First-principles data

formula; space group; system; experimental value; functional; net spin moment [μB/atom]
monoclinic CaTiCl5; C2/c; -; -; HISS; 0.1
tetragonal MnAgIn2Te4; I-42m; +3% biaxial strain in the (001) plane; -; LDA; 0.5
trigonal BaMn2F6; P-31m; spins up-up-down; -; PBEsol+U; 0.4
trigonal RuCo2NiAl2; P3m1; at 7.5 GPa; -; LDA; 0.1
tetragonal Mn2CrSi; I4/mmm; -; -; MGGAC; 1.2
cubic SmNiO3; Pm-3m; started as Pm-3m; -; PBEsol; 0.9
cubic MnBiO3; Pm-3m; -; MnBiO3 (perovskite): saturation moment per atom 0.72 μB; HISS; 0.8
ZrVS3Se; Pm; -; -; HSE06; 0.2